DFT results

compound & space group & case & functional & remark & result \\
\hline
Fe$_{7}$Mn (100) & No. 65 & 4.2 Å thick & DFT (PBEsol) & doubtful & work function Φ 3.97 eV \\
GaAu$_{2}$MgBa & No. 119 & Cd$_\text{Au}$ defect, 1 out of 10 & DFT (PBEsol) & - & electronic density of states near the Fermi level (within about 0.4 eV) 0.552 states/eV per atom \\
PtYP (11$\bar{2}$0) & No. 187 & 10.2 Å thick & DFT (PBEsol) & - & work function Φ 4.13 eV \\
Eu3B2O6 & R-3c & neutral B vacancy, 44-atom cell & DFT (PBEsol) & - & net spin magnetization integrated over the cell 81 μ_B; largest on-site spin moment 6.613 μ_B \\
ZnPdLaGe$_{2}$ & No. 119 & - & optPBE-vdW & - & electronic density of states near the Fermi level (within about 0.4 eV) 0.271 states/eV per atom \\
WNbB & No. 63 & - & DFT (PBEsol) & - & bulk elastic modulus 296 GPa \\
V6SiC3 & P21/m & Bi substituting for Si, 1 in 4 & DFT-LDA & - & electronic density of states near the Fermi level (within about 0.4 eV) 0.690 states/eV per atom \\
Ag$_{3}$Pd$_{13}$ & No. 38 & Va$_\text{Pd}^{×}$ defect (site 3 of 7), Pd-rich environment, 32 atoms per supercell & r2SCAN+SOC & doubtful: it includes the strain energy of another functional's geometry & E$_{form}$ 1.33 eV \\